First-principles data

Formula & Space group & Theory & Density [g/cm³] & Mean distance to the nearest neighbour [Å] & Lattice constant a [Å] & Lattice constant c [Å] & Mean distance from the Nb site to its 6 nearest neighbours [Å] \\
\hline
PbNb2S6 & P-31m & r2SCAN & 4.497 & 2.500 & 6.348 & 6.193 & 2.447 \\